| compound | space group | system | method | remark | γ_surf [J m-2] |
|---|---|---|---|---|---|
| AlCuNi(010) surface | Imm2, #44 | 5.0 Å thin film | r2SCAN meta-GGA | doubtful: it includes the strain energy of another functional's geometry | 2.09 |